Computed values

[r2SCAN+rVV10] H/Si(100)-(2×1) at 1 ML coverage (one H on each dimerized Si), band of the C-H stretch of CH3 bonded to N (one mode per cell) at the reacting site after the step Si-H* + Hf(NEtMe)4 → Si-NEtMe* + HfH(NEtMe)3, in-plane cell area of 1.2 nm² (remark: the product may have lower forms): mean length of the stretching bonds = 1.096 Å, Cartesian force constant between the bond's two atoms (along the bond) = 28.8 eV/Å²
[LAK on r2SCAN geometries] a-InGaZnO (In:Ga:Zn = 1:2:1), Zn atom (bonded to 5 O; to 4 O without the defect; 3.90 Å from the defect) at an O vacancy holding one H (charge -1; as H on metal; the missing O was bonded to 1 In, 2 Ga and 1 Zn; nearest metals Zn at 1.8 Å, In at 2.2 Å, Ga at 2.4 Å, Ga at 3.1 Å and Zn at 3.4 Å) (remark: such values missed their lab check; a learned potential made the glass; it may ionize in a larger cell; metals trap two of the electrons, and in HSE06 such forms are almost never as stable as charge +1): quadrupole coupling C_Q of ⁶⁷Zn = 22.2 MHz
[DLPNO-CCSD(T)/CBS//B3LYP-D4 plus ωB97M-V/SMD solvation] Si–O bond cleavage in Si(OH)2F-OSiH3 (a cluster model of SiO2) by H3PO4 in aqueous solution, explicit solvation by 3 further H2O, 1 mol dm⁻³ etchant, by an associative mechanism (remark: this method missed its lab check): Gibbs energy barrier at 25 °C (largest rise from the reactants or any minimum reached first) = 81.2 kJ/mol, log10 of the Eyring rate per bond in s⁻¹ (25 °C, 1 mol/L of etchant) = -1.4
[RPBE//rev-vdW-DF2] CCCH2O adsorbed on the Cu (111) facet (remark: the same calculation in rev-vdW-DF2 missed its lab check): formation energy (against CH4(g), H2O(g) and H2(g)) = 6.82 eV
[LC-ωPBE-D3(BJ)/SMD//B3LYP-D4 with no outer waters] the aqueous conversion of [Ca(H2O)9]²⁺ (tricapped trigonal prismatic, singlet) to [Ca(H2O)8]²⁺ (square antiprismatic, singlet), balanced by liquid water (remark: not checked against measurements): standard Gibbs energy change at 25 °C = -23.5 kJ/mol
[rev-vdW-DF2] clean Mo(110), ordered monolayer of the sulfonic acid C12H26O3S (R-SO3H → RSO3* + ½ H2, R = dodecyl), coverage 4.09 molecules nm⁻², 2 per surface cell: number of gauche bonds in the tails = 0 per cell, mean number of bonds to the surface = 3 per molecule, mean bond length from the molecule's O to the surface's Mo = 2.26 Å
[r2SCAN+rVV10] antipolar orthorhombic Pbca HfO2 with a zirconium cation fraction of 25%, relaxed lattice parameters and positions (zero stress), one Hf24Zr8O64 SQS, no configurational averaging: shortest edge of the pseudocubic cell = 5.002 Å, middle edge of the pseudocubic cell = 5.056 Å, longest edge of the pseudocubic cell = 5.229 Å
[GGA-PBEsol] vacancy-compensated Sc-doped Pca2₁ Hf0.5Zr0.5O2, Sc on 6.25% of cation sites and vacancies on 1.56% of O sites, -1% biaxially strained (001) film, disorder represented by a single Hf15Zr15Sc2O63 SQS, concerted polarization flip via Pbcm as the oxygens pass between cations from one side of their plane to the other (remark: the same calculation in r2SCAN+rVV10 missed its lab check; real films switch at far lower fields): intrinsic coercive field from the path's steepest slope (forward) = 18.1 MV/cm, intrinsic coercive field from the path's steepest slope (backward) = 18.3 MV/cm